DFT results

r2SCAN gives YAsO4 (space group P21/c) a VB1–VB2 splitting of 0.00 eV.